[r²SCAN ΔSCF on HSE06 geometries] bilayer of a-HfO2 on top of a-Al2O3, Al atom (bonded to 3 O at 1.76 to 1.80 Å and 1 Al at 2.72 Å; 1.6 Å from the defect's centre; 3.1 Å into the amorphous Al2O3 from the interface) at an O vacancy (charge 0; 3.1 Å into the amorphous Al2O3 from the interface) in a stack (remark: atoms' shifts narrowly missed their lab check; one small model of the interface; the frozen core made Al's shifts 12% off in test molecules): change in the same atom's Al 2p binding energy on introducing the defect = -0.55 eV
[r²SCAN+rVV10] slab of AlN(0001) passivated with OH on ¾ of its uppermost Al atoms and H2O on the remaining ¼, at an added HF coverage of 6.0 per nm², simulation cell with a 1.00 nm² cross-section parallel to the surface (remark: a rebuilt layer, which a real surface needn't reach; from a provisional projection; the polar slab has an unscreened field; the starting surface has a lower form): bond-averaged H-N ICOHP for added H atoms with N coordination number 1 = -9.39 eV, mean ICOBI per H–N bond, added H with 1 N neighbors = 0.82
[HSE] GaAl3P4 [P-43m], Cu incorporated on the Al sublattice, ordered phase of the alloy (remark: less sure for a partly filled d or f shell; a charge may not be stable; this method missed its lab check): (+1/0) donor level above the valence band = 0.05 eV, (+1/0) donor level below the conduction band = 2.25 eV
[LAK on r²SCAN geometries] amorphous In-Ga-Zn oxide (In:Ga:Zn = 10:1:1), O atom (bonded to 1 In, 1 Ga and 1 Zn; 2.48 Å from the defect) at an O vacancy holding one H (charge -1; as H on metal; the missing O was bonded to 3 In and 1 Ga; nearest metals In at 1.8 Å, Ga at 1.9 Å, In at 2.4 Å, In at 2.8 Å and In at 3.4 Å) (remark: such values missed their lab check; a learned potential made the glass; it may ionize in a larger cell; metals trap two of the electrons, and in HSE06 such forms are almost never as stable as charge +1): NQCC C_Q for ¹⁷O = 3.75 MHz
[PBEsol ΔSCF on r²SCAN geometries] hexagonal La2O3 [P-3m1], pair made of Y incorporated on the La sublattice and the H interstitial, charge +1, atom: Y with 6 O at 2.17 to 2.55 Å and 1 H at 2.42 Å, part of the defect (remark: such values missed their lab check, which had only other elements): Y 3d BE shift referenced to the yttrium-on-lanthanum defect with charge 0 = -0.08 eV
[HSE06 on r²SCAN geometries] amorphous Ga-Zn mixed oxide with a molar Ga-to-Zn ratio of 2:1, O atom (bonded to 2 Ga and 1 Zn at 1.80 to 1.96 Å), pristine, quenched model 7 (remark: such values missed their lab check; a learned potential made the glass): NQCC C_Q for ¹⁷O = 4.36 MHz
[binary-encounter-Bethe (BEB) theory on G0W0 levels//ωB97X-D3(BJ)] gaseous BCl2(OH), name: dichloro(hydroxy)borane (remark: not checked against measurements): k_ion (Maxwellian electrons, kBT = 2 eV) = 1.2e-16 m³/s, k_ion (Maxwellian electrons, kBT = 3 eV) = 1.3e-15 m³/s, k_ion (Maxwellian electrons, kBT = 5 eV) = 1.1e-14 m³/s, k_ion (Maxwellian electrons, kBT = 10 eV) = 6.3e-14 m³/s
[rev-vdW-DF2 with spin-orbit coupling] 2-QL Al2Te3 film (α-In2Se3 prototype) with AcBbA–BcCaB stacking and a tetrahedral–tetrahedral interface, site order: bottom to top, uppercase = anion (remark: not checked against measurements): absolute Γ-point VBM position (referenced to the vacuum above) = -5.640 eV, share of the VBM partial charge density in layer 1 from the bottom = 0.00 %, share of the VBM partial charge density in layer 2 from the bottom = 100 %, CBM energy vs. the upper vacuum level (at 0.91 of Γ→M) = -4.938 eV, layer-projected weight of the conduction band minimum (CBM) on layer 1 from the bottom = 76 %, layer-projected weight of the conduction band minimum (CBM) on layer 2 from the bottom = 24 %
[ωB97M-V/SMD//B3LYP-D4] the first transition state in the aqueous cleavage of the Si-Si bond of SiF3-SiH2CH3 (a cluster model of carbon-doped silicon) by OH⁻, 3 further explicit waters, etchant at 1 mol/L, associative path; at this point: Si-O forms and 2 H transfers: Wiberg index of the scissile Si–Si bond to the leaving group = 0.92, q_IAO(central Si) = 1.63 e, IAO atomic charge on the departing Si atom = 0.58 e, Si-O Wiberg bond order (forming bond) = 0.17
[rev-vdW-DF2] the reaction CHCCHO* + O* → CHCCO* + OH* on Rh(100) (remark: not checked against measurements): reaction energy with each species adsorbed separately = -0.05 eV
[r²SCAN with a full core hole] In-Ga-Zn oxide (amorphous, 3:1:1 metal atomic ratio), O atom (neighbours Ga at 1.84 Å (which has 4 O), Ga at 1.86 Å (4 O), In at 2.13 Å (5 O); 2.41 Å from the defect) at an O vacancy (charge +2; the missing O was bonded to 2 In and 1 Ga; nearest metals Ga at 2.1 Å, In at 2.2 Å, In at 2.3 Å, In at 3.1 Å and Zn at 3.4 Å), convolved with a 1 eV broadening function, energies calibrated on the observed peak of ZnO (remark: such values missed their lab check; a learned potential made the glass): photon energy at which the O K-edge absorption cross section first reaches 0.25 Mb = 532.53 eV, absorption-weighted mean photon energy ⟨E⟩ at the O K edge from 528 to 548 eV = 538.53 eV, O K-edge XAS peak position (1st of 2 peaks) = 535.2 eV, energy of the 2nd of 2 maxima in the oxygen K-edge X-ray absorption spectrum = 539.0 eV
[PBEsol ΔSCF on r²SCAN+rVV10 geometries] Si(100)-(2×1):H with H–Si–Si–H dimers, Cl atom (in Cl2OV; bonded to V; one of 2 alike) of the adsorbed product of the step Si-H* + VOCl3 → Si-VOCl2* + HCl, θ = 0.85 nm⁻² (remark: not checked against measurements; the product may have lower forms; less sure, as electrons probably drifted into a level that the hole pulls down): Cl 2p3/2 binding energy shift relative to Cl bonded to V in gas-phase VOCl3 = -2.61 eV
[r²SCAN+rVV10] Ge(111)-H surface, reaction H* + H* → H2(g) (recombinative desorption) at two neighbouring top atoms (Ge-H and Sn-H), cell cross-section 1.25 nm² parallel to the surface (remark: not checked against measurements): reaction energy with products at infinite separation = 1.21 eV, energy change of reaction up to the adsorbed products = 1.15 eV, energy of desorption of the gaseous product = 0.07 eV
[r²SCAN-D4//ωB97X-D3(BJ)] gas-phase dissociative electron attachment e⁻ + Si(GeH3)(NMe2)3 → Si(NMe2)3⁻ + GeH3 (remark: not checked against measurements): thermochemical threshold Eth(0 K) = 2.10 eV
[HSE06 ΔSCF] SiO2 layer on the 4H-SiC(11-20) surface, Si atom (bonded to 3 C at 1.90 to 1.96 Å and 1 Si at 2.52 Å; 2.2 Å from the defect's centre; 0.6 Å into the 4H-SiC from the interface) at an O vacancy with added H (charge -1; 0.8 Å into the amorphous SiO2 from the interface) in a stack (remark: atoms' shifts narrowly missed their lab check; one small model of the interface; its carriers may lie in a trap of the stack's own; the passivant doesn't stay bonded at the defect; the frozen core made Si's shifts 12% too large in test molecules): change in the same atom's Si 2p binding energy on introducing the defect = -1.13 eV
[r²SCAN] interstitially incorporated Ag in amorphous HfSiO4, q = 0, average of the lowest-energy sites of the cells (remark: not checked against measurements; a learned potential made the glass; an electronic state is unsure): solution energy relative to bulk Ag = 2.07 eV, solution energy relative to a free silver atom = -0.80 eV
[r²SCAN] Ni3Si [Pm-3m], Ni vacancy hopping, self-diffusion, chemical potentials bounded by the elemental phases or spontaneous vacancy formation, competing compounds not considered (remark: this method missed its lab check; an upper bound; diffusion in real samples may be far faster): Q with thermal equilibrium vacancies (Ni-rich limit) = 2.67 eV, Q with thermal equilibrium vacancies (Si-rich limit) = 2.09 eV
[DD-PBE0 on HSE06 geometries] monoclinic ZrO2 [P2_1/c], pair made of F incorporated on the O sublattice and Nb incorporated on the Zr sublattice, charge +1, spin 1/2, on the O site with 3 Zr at a mean 2.09 Å, about C1 symmetry, nucleus: Zr with 7 O at 2.05 to 2.31 Å, 3.5 Å from the atom with the most spin: spin density integrated over the atom's Voronoi cell = 0.003 electrons
[r²SCAN] amorphous Ga-Zn mixed oxide with a molar Ga-to-Zn ratio of 1:5, Zn atom (bonded to 4 O and 1 H; to 4 O without the defect; 2.22 Å from the defect) at interstitial H (charge -1; as H on metal; nearest metals Zn at 1.7 Å, Zn at 1.7 Å, Zn at 2.2 Å, Zn at 2.8 Å and Zn at 3.4 Å) (remark: not checked against measurements; a learned potential made the glass; usually not the lowest form at this charge; without the cell's charged background, about 0.2 eV higher per unit of positive charge; with the core hole its sign may differ): Zn 1s BE shift (initial state only) vs. mean Zn BE of the defect-free film = -0.14 eV, initial-state Zn 1s core-level binding energy shift relative to the same atom in the defect-free structure = 0.01 eV
[rev-vdW-DF2] a single Pd adatom on monolayer MoSe2, unreacted with the surface (remark: the same calculation in r2SCAN+rVV10 missed its lab check): −E_ads, relative to the free atom (positive for stable adsorption) = 2.17 eV
[RPBE on rescaled r²SCAN geometries] Ta2Si [I4/mcm], freestanding 0.78-nm-thick (101)-oriented thin film, 12-atomic-layer slab, both surfaces Ta-terminated, unrelaxed spacing of 0.34 Å to the subsurface Si layer, T = 300 K, transport along [010] (remark: not checked against measurements): ballistic conductance per unit width at E − EF = -0.2 eV = 3.68 G₀/nm, ballistic conductance per unit width at E − EF = -0.1 eV = 4.03 G₀/nm, ballistic conductance per unit width at E − EF = +0.1 eV = 3.73 G₀/nm, ballistic conductance per unit width at E − EF = +0.2 eV = 3.90 G₀/nm
[B3LYP-D4/C-PCM] seventh transition state in the aqueous cleavage of the Si-N bond of Si(NH2)2F-N(SiH3)2 (a cluster model of silicon nitride) by water (helped by NH3), 3 further explicit waters, etchant at 1 mol/L, associative path; at this point: H transfer: length of the Si–N bond to the leaving group = 2.042 Å, magnitude of the unstable-mode frequency = 1037 1/cm
[GGA-PBEsol] Co [Fm-3m], loosely packed step along the [11-2] direction on the (111) facet, vicinal (243), 7.3 Å terraces, step height 1 ML, no reconstruction, Co site with CN = 10 for r_cut = 2.94 Å: z − z_bulk (z along the outward normal of the vicinal surface) = 0.02 Å, mean bond strain with respect to the bulk crystal = -0.3 %, centre of the occupied d band (εd − EF) = -2.13 eV, atomic moment μat = 1.67 μB
[TASK] Ga interstitial near the amorphous HfO2/amorphous In3GaZn2O8 interface, 0.0 Å into the amorphous In3GaZn2O8 from interface 2, bonded to 4 O at charge +3, bonded to 1 Ga + 3 O at charge +1 (remark: one site in one model; includes a wider rearrangement of the stack; not converged with the cell's size; the same calculation in HSE06 missed its lab check): defect effective U parameter centered on charge state +2 = -1.84 eV
[HSE] O-site N near the a-Al2O3/a-InGaZn4O7 interface, distance to interface 1 = 0.0 Å, in a-Al2O3, nearest neighbors 2 × Al, 2 × Zn (remark: one site in one model; not converged with the cell's size; this method missed its lab check): defect effective U parameter centered on charge state 0 = -0.43 eV
[r²SCAN+rVV10 on rescaled rev-vdW-DF2 geometries] N out-diffusion at the Mo(100) surface, 10.1 nitrogen adatoms per square nanometer (8 per cell), all left on the surface but the most weakly bound, which reaches its best buried site no deeper than 2.15 Å from its best site 2.15 to 4.3 Å down (remark: not checked against measurements; not the effective barrier, as the route passes a lower minimum that would trap the atom): energy of the saddle point relative to the starting site, without zero-point energy = 1.23 eV
[optB88-vdW//rev-vdW-DF2] atomic O coadsorbed with 5.9 preadsorbed CH3 per nm² on Ru(0001), 1.02 nm² of surface per periodic cell (remark: the same calculation in rev-vdW-DF2 missed its lab check on clean surfaces): energy of formation from H2O(g) and H2(g) = -0.55 eV, adsorption energy difference from the bare surface (positive if weaker) = 0.13 eV
[HSE06 ΔSCF on r²SCAN geometries] amorphous Ga-Zn oxide (Ga:Zn = 1:1), O atom (of a hydroxyl; neighbours Ga at 1.93 Å (which has 5 O), Zn at 2.04 Å (5 O); H at 0.984 Å; 0.98 Å from the defect) at interstitial H (charge -1; as a hydroxyl; nearest metals Zn at 2.6 Å, Ga at 2.6 Å, Zn at 2.7 Å, Zn at 2.8 Å and Ga at 2.9 Å) (remark: a learned potential made the glass; metals trap two of the electrons; without the cell's charged background, about 0.2 eV higher per unit of positive charge): O 1s XPS binding energy shift vs. the mean over O atoms in the defect-free film = 0.11 eV
[LAK on r²SCAN geometries] amorphous Ga-Zn oxide (Ga:Zn = 5:1), Ga atom (bonded to 5 O; 3.83 Å from the defect) at an O vacancy holding two H (charge 0; as two H on metals; the missing O was bonded to 3 Ga; nearest metals Ga at 1.8 Å, Ga at 2.1 Å, Ga at 2.2 Å, Ga at 3.1 Å and Zn at 3.4 Å) (remark: such values missed their lab check; a learned potential made the glass; the sign means little, as η is near 1): C_Q(⁷¹Ga) = 9.0 MHz
[r²SCAN] tetragonal BaTiO3 [P4mm], Pd on Ba's site (remark: the perfect host is probably unstable at 0 K; the spin is unsure): Pd site-projected magnetic moment inside the PAW augmentation sphere, defect charge -1 = 0.80 μB
[a mean-field microkinetic model on r²SCAN+rVV10//rev-vdW-DF2 (worse than guessing on published processes)] thermal ALD of Cu on Cu(111) from [CuCl]3, then Si2H6, doses: 10 Pa for 2 s then 100 Pa for 10 s, with 5 s purges (remark: this model missed its lab check; growth may be false or begin too cold, as the functionals may put it too far downhill; some by-products' volatility is assumed; no growth of Cu, with solid Si favoured): net number of Cu atoms deposited per unit area per cycle at 100 °C = 0.013 atoms/nm²
[rev-vdW-DF2] single Cl atom bound to the Al/Rh-terminated RhAl(110) slab already bearing 8.9 O adatoms per nm², 1.01 nm² of surface per periodic cell (remark: the surface itself rearranges; may include a further rebuilding of the surface): minimum adsorbate–surface Cl–Al distance = 2.10 Å